DFT results

Crystal & Case & Functional & Remark & Result \\
\hline
N on O's site in amorphous InGaZnO4 (cooled at 270 K/ps) & at an O site originally bonded to Zn at 1.89 Å, Zn at 1.95 Å, Zn at 2.10 Å, In at 2.17 Å, Fermi level at the conduction band minimum, against ½N2 and ½O2 & HSE06 & a learned potential made the glass; not checked against measurements, and a related check on crystals missed; one site in one model & charged-state formation energy (q = +1) 5.34 eV; charged-state formation energy (q = -1) 3.35 eV \\
O-site F dopant in amorphous InGaZnO (In/Ga/Zn = 2/3/1) & O site originally coordinated by two Ga (1.84, 1.87 Å) and one In (2.07 Å), Fermi level at the CBM, referenced to ½F₂ and ½O₂ & HSE06 (relaxed in HSE06) & a learned potential made the glass; not checked against measurements; one site in one model; the glass itself moved as HSE06 relaxed it & charged-state formation energy (q = +1) -0.27 eV \\
CHNH adsorbed on Rh(111) & - & r2SCAN+rVV10//rev-vdW-DF2 & the same calculation in rev-vdW-DF2 missed its lab check; the slab's lower magnetic state isn't used & formation energy (gas-phase references: CH₄, NH₃, H₂) 1.01 eV \\
CNC(CH₂)NC(ads) on O-precovered Ru(0001) with an O areal density of 9.8 × 10^14 cm⁻² & surface cell area 1.02 nm² & rev-vdW-DF2 & this method missed its lab check on clean surfaces & formation energy (gas-phase references: CH₄, NH₃, H₂) 6.91 eV; ΔΔE_ads vs. clean surface (positive = weaker binding) 1.67 eV \\
BCl₂ on Co(0001) & - & rev-vdW-DF2 & this method missed its lab check & formation energy (gas-phase references: HCl, BH₃, H₂) -2.75 eV \\
Al(CH₃)₃Br on Mo(110) & - & RPBE//rev-vdW-DF2 & the same calculation in rev-vdW-DF2 missed its lab check; an adsorbate has partly split; a pose with a barely broken bond is lower; some starts fell apart, so it may be short-lived & formation energy w.r.t. Al(s) + HBr(g) + CH₄(g) + H₂(g) 0.43 eV \\
F on O's site in amorphous In-Ga-Zn oxide (In:Ga:Zn = 2:1:2) & at an O site originally bonded to Ga at 1.90 Å, Zn at 2.05 Å, Zn at 2.05 Å, Zn at 2.05 Å, Fermi level at the conduction band minimum, against ½F2 and ½O2 & HSE06 (relaxed in HSE06) & a learned potential made the glass; not checked against measurements; one site in one model; includes a lasting rearrangement of the glass & charged-state formation energy (q = -1) 1.17 eV \\
Ge vacancy near the interface of coherently strained Si₀.₅Ge₀.₅ on a Si(001) substrate & 2.1 Å into the Si0.5Ge0.5 from interface 1, at a site bonded to 2 Ge + 2 Si, Fermi level at the VBM of Si0.5Ge0.5, against Ge & HISS & one site in one model; not checked against measurements & ΔHf (q = 0) 3.91 eV; ΔHf (q = -1) 4.37 eV; ΔHf (q = -2) 5.09 eV \\